Computed values

the reaction Ru(CO)* → Ru* + CO* on Ru(0001)
functional: harmonic transition-state theory on RPBE//rev-vdW-DF2
log10 of the forward rate coefficient in s⁻¹ at 200 °C: 9.6
log10 of the forward rate coefficient in s⁻¹ at 300 °C: 10.2
log10 of the forward rate coefficient in s⁻¹ at 400 °C: 10.6
log10 of the backward rate constant in site⁻¹ s⁻¹ at 300 °C and unit coverages: 8.0

reaction MoCp(CO)2* → MoCp(CO)* + CO* on Mo(111)
functional: harmonic transition-state theory on RPBE//rev-vdW-DF2
remark: the saddle has no imaginary mode on a rigid slab
log10 of the forward rate coefficient in s⁻¹ at 200 °C: 12.4
log10 of the forward rate coefficient in s⁻¹ at 300 °C: 12.6
log10 of the forward rate coefficient in s⁻¹ at 400 °C: 12.8
log10 of the backward rate constant in site⁻¹ s⁻¹ at 300 °C and unit coverages: 8.0